DFT results

compound, system, theory, remark, result
Si(111):H with one H per top Si, "etch step (*Si)GeCl3 + Cl(g) → *Si• + GeCl4(g) (Cl• breaking the last Ge-Si back bond, from the Ge side), 1.15 nm² slab cell", r2SCAN+rVV10, not checked against measurements; without the halogen atom's spin-orbit coupling, energy of adsorption before the reaction step (negative if bound) -0.31 eV; reaction energy at infinite separation of both reactants and products -0.94 eV
non-crystalline SiO2 bearing 4.1 surface OH groups per nm², "reaction O-H* + SiMe(OMe)3 → O-SiMe(OMe)2* + MeOH (first ligand exchange), A_cell = 1.45 nm²", rev-vdW-DF2//r2SCAN+rVV10, not checked against measurements; one patch of a glass that a learned potential made, "energy change on reactant adsorption (adsorbed minus separated) -1.22 eV; energy of reaction ΔE_r (reactants and products both separated) -0.79 eV; reaction energy ΔE at the best site sampled, with reactants and products at infinite separation -0.89 eV; pre-desorption reaction energy E_rxn (vs. separated reactants) -1.14 eV; energy change on desorption of the product molecule (adsorbed → gas) 0.35 eV"
otherwise hydrogen-covered germanium (001)-(2×1) surface, "reaction PH2C(CH3)3(g) → PHC(CH3)3* + H* (dissociative adsorption) at the two atoms of one dimer (bare Ge and bare Ge), in-plane supercell area 2.56 nm²", RPBE//r2SCAN+rVV10, not checked against measurements, "energy of adsorption before reaction, with negative values for bound states -0.41 eV; product energy referenced to the separated reactants -0.65 eV"
non-crystalline Si3N4 with areal densities of 4.3 fluorine atoms/nm² and 4.3 NH groups/nm², "etch step (*N)SiF3 + FNO(g) → *N(NO) + SiF4(g) (FNO breaking the last Si-N back bond; once the site has reacted with 2 HF), Si site with initial Si-F bond lengths of 1.57, 1.58 and 1.58 Å and Si-N of 1.67 Å, cleavage of the 1.67 Å bond, 1.16 nm² surface cell", RPBE//r2SCAN+rVV10, "not checked against measurements; one patch of a glass that a learned potential made; one site of one small amorphous model; the surface is metastable, as it has a lower form", energy change on adsorption of the intact reactant (negative if bound) 0.10 eV